Computed values

| compound | symmetry | functional | bulk modulus B [GPa] |
|---|---|---|---|
| titanium ruthenium silicide TiRu$_{6}$Si$_{5}$ | Cmmm | r2SCAN meta-GGA | 275 |
| MnPd$_{2}$Ag intermetallic | P4/mmm | r2SCAN meta-GGA | 140 |
| copper tantalum niobium telluride CuTaNbTe$_{4}$ | Pm | r2SCAN meta-GGA | 62 |
| La2Pt6AlB | I4mm | r2SCAN meta-GGA | 150 |